Calculated properties

Hf3GeSi4O16 (No. 1) / PBE (remark: doubtful: it includes the strain energy of another functional's geometry) / ΔH_mix relative to HfSiO4 (P21) and GeSiO4 (P21): -2.613 meV atom⁻¹
Hf3TaSi8 (No. 21) / PBE / N(E) within ~0.4 eV of EF: 0.250 states/eV per atom
Na8SnGeO6 (No. 1) / PBE0@PBE / computed E_gap: 3.3 eV
ZnO (10-10) surface, 5.7 Å thick / PBEsol+D3 (remark: doubtful: it includes the strain energy of another functional's geometry) / surface formation energy: 1.3 J/m^2
alpha-GeTe (R3m), (11-20) surface, 16.9 Å film / PBEsol (remark: doubtful: it includes the strain energy of another functional's geometry) / surface formation energy: 0.5 J/m^2
Sc2Sb4Se6Te3 (P1), neutral Se vacancy (site 5 of 6), 30-atom cell / HSEsol / computed widest band gap in the vicinity of the Fermi level: 0.349 eV / computed electronic gap between occupied and empty levels: 0.349 eV
ZrN (10-10) surface (No. 194), 5.5 Å thick / PBE / mean nearest-neighbour (NN) spacing: 2.204 Å / slab thickness between the outermost nuclei: 3.973 Å / minimum interatomic distance: 2.180 Å
Tl2Ti2AsPSe10 (Cm), sheet, 2 layers / rev-vdW-DF2 / EA: 5.0 eV
HfCoNiSi2 (100) surface (No. 119), 3.7 Å thick / PBEsol (remark: doubtful: the cells may be in different spin or electronic states, so their differences needn't come from the stated change) / N(E) within ~0.2 eV of EF: 0.623 states/eV per atom
SrPbZrTiO6 (No. 82) / r2SCAN / ΔHf: -3.1 eV atom⁻¹
Mn2HgS3 (100) surface (No. 44), 8.1 Å thick / PBE / surface formation energy: 0.4 J/m^2
LaY7O8H8 (P4mm) / vdW-DF-cx (remark: doubtful: it includes the strain energy of another functional's geometry) / ΔH_mix relative to LaOH (P4/nmm) and YOH (P4/nmm): 10.58 meV atom⁻¹